{"compound": "Al₂₈Ti", "space_group": "I4̄3m", "method": "r2SCAN", "field gradient Vzz (Ti) [×10²¹ V/m²]": 0.00}
{"compound": "BeSeO₃·H₂O", "space_group": "P2₁2₁2₁", "method": "r2SCAN", "mean electron mass [m_e]": 2.50}